Task: estimate the r²SCAN result for a Ga atom (with a share of the trapped electrons; neighbours O at 1.91, 1.92 and 1.93 Å; nearest metal Ga at 2.47 Å; 2.02 Å from the defect) at an O vacancy (charge 0; the missing O was bonded to 2 Ga and 1 Zn; nearest metals Ga at 0.9 Å, Ga at 2.0 Å, Zn at 2.2 Å, Zn at 2.9 Å and Ga at 3.2 Å) in amorphous mixed oxide of indium, gallium and zinc in the atomic proportions 2:3:1 (remark: such values missed their lab check; a learned potential made the glass; includes a lasting rearrangement of the glass; the sign means little, as η is near 1).
Answer: ⁷¹Ga quadrupole coupling constant (C_Q) 21.8 MHz and EFG asymmetry parameter η 0.94

Q: What does HSE give for the Cl_O defect in amorphous InGaZnO₄ with a low mass density of 4.75 g cm⁻³ (site: O, original first shell: 3 Zn at 1.95/2.00/2.05 Å + 1 In at 2.06 Å) (remark: a learned potential made the glass; not checked against measurements; one site in one model; includes a lasting rearrangement of the glass)?
A: The Fermi level, counted upwards from the conduction band minimum, at which the ion takes two electrons and parts into a neutral O vacancy and a distant ion (charge +1) is 0.09 eV.

Task: estimate the ωB97M-V/SMD//B3LYP-D4 result for the third transition state for hydrolysis of the Si-Ge bond of SiH(OH)₂-GeH₃, a cluster model of SiGe, by water assisted by H₃PO₄ in aqueous solution (3 further explicit waters, etchant at 1 mol/L, associative path; at this point: H transfer).
Answer: IAO charge on the central Si atom 1.69 e and net atomic charge of the leaving Ge from IAO population analysis -0.16 e

Task: estimate the HSE result for the lutetium-lithium pair (Lu_Hf–Liᵢ) in m-HfO₂ (most stable geometry for each charge state) (remark: not checked against measurements).
Answer: relaxation volume of the defect with charge +1, electron chemical potential at the VBM 8.6 Å^3 and trace of the relaxation volume tensor for q = +1, EF at the CBM 8.6 Å^3